* PH₃ adsorbed at the bare TiN(111) surface terminated by Ti atoms, coverage 1.08 per nm², intact: r²SCAN+rVV10 (remark: this method missed its lab check; the slab's magnetism is unchecked; the slab's magnetism is probably much exaggerated; at best metastable, as a reacted form is lower in r2SCAN+rVV10) electronic adsorption energy ΔE_ads, exothermic negative -1.45 eV
* gaseous MoO(Me-amd)⁻, triplet, anion of: (N,N'-dimethylacetamidinato)oxomolybdenum: ωB97X-D3(BJ) (remark: a ground state's spin is unsure) zero-point energy E_ZP 3.636 eV
* aqueous oxidation of the Si-H bond of SiH(SiH3)2-H (a cluster model of silicon) by H2O2 with HF, 3 further explicit waters, etchant at 1 mol/L, its parts already together, one-step oxidation: LC-ωPBE-D3(BJ)/SMD//B3LYP-D4 (remark: this method missed its lab check) G(reactant complex) − G(separated reactants) at 25 °C 24.7 kJ mol⁻¹, Gibbs energy of activation Δ‡G from separate reactants (T = 25 °C, making Si–O and H–O, breaking Si–H and O–O, transferring 2 H) 187.3 kJ mol⁻¹, Gibbs free energy of the product complex relative to the separated reactants at 25 °C -389.5 kJ mol⁻¹
* gas-phase dissociation HfF4(NMe3) → HfF3(NMe3) + F: r²SCAN-D4//ωB97X-D3(BJ) (remark: not checked against measurements) bond strength (BDE, 0 K) 7.00 eV
* organosilicate glass (SiCOH) with CH2 as a quarter of its bridges (modelled as Si32C16O48H32), reaction Si-O + NH3 → Si-NH2 + H-O of one molecule with one Si-O bond, at one 1.62 Å bond picked for a low product, with the attacked Si bonded to 4 O, and the leaving O to 2 Si at an angle of 131° to the bond: r²SCAN on r²SCAN+rVV10 geometries (remark: the same calculation in r2SCAN+rVV10 missed its lab check on reaction energies; the glass is a bond-switching model) reaction energy ΔE referenced to the isolated molecule and the bare glass, negative if favorable 0.35 eV
* Y in place of Zr at the 180° domain wall on (010) in polar orthorhombic (Pca21) ZrO2, with the tetragonal pattern kept and the polar layers in register, charge -1, defect at (0, 0, 0) of the non-polar parent's cell, one defect per 54 Å² of wall, wall moving with oxygen staying in its cation tetrahedron: PBEsol on r²SCAN+rVV10 geometries (remark: not checked against measurements; uncorrected for its images' field, which can attract the wall) energy barrier for the DW to step through the point defect, easy direction of motion 0.092 eV, activation energy for the domain wall to step through the defect (harder direction) 0.233 eV, overall energy barrier for the domain wall to pass the defect, easier direction 0.269 eV, E_a for domain-wall motion past the defect (overall, hard direction) 0.309 eV
* free-standing (001) slab of monoclinic (P21/c) Hf₀.₅Zr₀.₅O₂ with 3 cation layers, Hf and Zr in alternate planes, bare: HSE06 on r²SCAN+rVV10 geometries (remark: not checked against measurements; it may have no barrier to the lower form; only metastable; the k-mesh can miss a band edge) ionisation energy I measured to the upper of the slab's two vacuum levels 8.09 eV, ionization energy (IE) on the side with the lower vacuum energy 7.80 eV, electron affinity of the surface with the higher vacuum level 3.00 eV, EA (lower-vacuum-level face) 2.72 eV, calculated band gap (counting any surface states) 5.08 eV
* surface-fluorinated (1̄11)-oriented monoclinic HfO₂ (fluorine areal density 18.3 nm⁻²), surface Hf atom (bonded to 3 O and 4 F; 2.2 Å below the surface's top heavy atom; one of 3 alike): r²SCAN ΔSCF on r²SCAN+rVV10 geometries (remark: its lab check passed, but had no case like this; the surface is metastable, as it has a lower form; less sure for a transition metal in a compound) ΔE_B(Hf 4f7/2) relative to the substrate line 0.93 eV, initial-state part of BE(Hf 4f7/2) − BE(substrate Hf 4f7/2) 0.59 eV, relaxation contribution to the Hf 4f7/2 chemical shift with respect to the substrate peak 0.34 eV
* solid Rh(C8H12)(C9H7) (C8H12 has SMILES CC1=C(C)C(C)=C1C, C9H7 has SMILES c1cc[c-]2cccc2c1), molecular crystal, space group P21, 2 formula units per primitive cell, hypothetical packing copied from the Co analogue: r²SCAN+rVV10//rev-vdW-DF2 (remark: the same calculation in rev-vdW-DF2 missed its lab check on differences between like compounds; melting and decomposition are ignored) decimal logarithm of the saturated vapour pressure in Pa at 25 °C -1.3, decimal logarithm of the saturated vapour pressure in Pa at 75 °C 1.3, decimal logarithm of the saturated vapour pressure in Pa at 125 °C 3.2, temperature giving 1 Torr saturation vapor pressure over the solid 369 K
* methylated amorphous SiO2 (a model of SiOCH), with 2.8 Si-CH3 and 1.4 OH per nm², iodoethane adsorbed, 1.45 nm² cell: transition-state theory on optB88-vdW//r²SCAN+rVV10 (remark: not checked against measurements; one patch of a glass that a learned potential made; the slab may have a lower form) Arrhenius activation energy E_a,des for desorption of the intact molecule, T = 250 °C 0.61 eV, log10 of the first-order rate constant for molecular desorption in s⁻¹ at 150 °C 9.2, log10 of the first-order rate constant for molecular desorption in s⁻¹ at 250 °C 10.6, log10 of the first-order rate constant for molecular desorption in s⁻¹ at 350 °C 11.5, log10 of the first-order rate constant for molecular desorption in s⁻¹ at 450 °C 12.2
* Ag on S's site in free-standing monolayer 2H-WS2: dielectric-dependent range-separated hybrid r²SCAN preferred charge state when the Fermi level lies at the middle of the band gap 0.00 e, highest stable charge state 1 e, most negative stable charge state -1 e
* bare W(110) vs. amorphous Si₃N₄, NH₂ and NH densities 4.3 and 4.3 nm⁻², initial uptake of dichlorobis(cyclopentadienyl)hafnium after the inhibitor acetylacetone (enol) (100 Pa; a layer with a one-molecule gap in each cell wherever it stays), precursor at 10 Pa: transition-state theory on rev-vdW-DF2//r²SCAN+rVV10 (no better than guessing on published processes) (remark: this method missed its lab check on sticking probabilities; first steps on ideal surfaces, not a film's selectivity; one patch of a glass that a learned potential made; the reference surface relaxed to a lower form; the slab has a lower form; this approach missed its lab check on selectivity; uptake on W(110) may be too high) log10 of the ratio of the uptake rate on W(110) to that on Si₃N₄ at 150 °C 8.1